{"compound": "(101)-oriented α-cristobalite SiO2 with surface concentrations of 2.4 × 10¹⁴ OSi(CH3)3/cm² and 2.4 × 10¹⁴ OH/cm²", "system": "C atom (in a molecule with no bond to the surface; bonded to H, O and C) of intact adsorbed benzaldehyde, adsorbate coverage of 0.61 per nm²", "method": "PBEsol ΔSCF on r2SCAN+rVV10 geometries", "remark": "its lab check passed, but had no case like this; one of several forms of this termination; at best metastable, as a reacted form is lower; less sure, as electrons probably drifted into a level that the hole pulls down", "BE(C 1s) relative to E_vac of the surface prior to adsorption (single-line experimental calibration) [eV]": 292.28}